1. GaCu$_2$Ni$_5$ (I4/mmm, no. 139), neutral nickel vacancy defect (Vac$_{\mathrm{Ni}}$) (next to 4 Ga and 8 Ni), 32-atom cell, from the pure elements: GGA-PBEsol defect formation energy 1.33 eV
2. YK$_2$SbS$_4$ (P2/m, no. 10), neutral antimony-on-sulfur antisite (Sb$_{\mathrm{S}}$) (next to 2 Sb and 1 Y), 32-atom cell, from the pure elements: r2SCAN+D3(BJ) defect formation energy 3.14 eV
3. Al$_3$GaIn$_3$P$_7$ (Imm2, no. 44), neutral interstitial lithium atom (Li$_{\mathrm{i}}$), 28-atom cell, from the pure elements: vdW-DF3-opt2 (remark: doubtful: it includes the strain energy of another functional's geometry) defect formation energy 0.40 eV
4. Pt$_8$Nb (I4/mmm, no. 139), neutral platinum vacancy defect (Vac$_{\mathrm{Pt}}$) (next to 1 Nb and 11 Pt), 27-atom cell, Pt-rich: HSE (remark: doubtful: it includes the strain energy of another functional's geometry) defect formation energy 1.64 eV
5. Ga$_3$InN$_2$As$_2$ (P3m1, no. 156), neutral arsenic vacancy defect (Vac$_{\mathrm{As}}$) (next to 1 Ga and 3 In), 32-atom cell, from the pure elements: GGA-PBEsol defect formation energy -0.60 eV
6. Ti3MoNi4Si4 (Pm), neutral Ti vacancy (site 2 of 3), 24-atom cell, from the pure elements: OFR2 (remark: doubtful: it includes the strain energy of another functional's geometry) defect formation energy 3.07 eV
7. La5Ir2O12 (C2/m), neutral La vacancy (site 3 of 3), 38-atom cell, from the pure elements: MS1 (remark: doubtful: it includes the strain energy of another functional's geometry) defect formation energy 10.64 eV
8. AgSAsO (P2$_1$, no. 4), neutral arsenic-on-sulfur antisite (As$_{\mathrm{S}}$) (site 1 of 2), 32-atom cell, from the pure elements: rVV10 (remark: doubtful: it includes the strain energy of another functional's geometry) defect formation energy 1.43 eV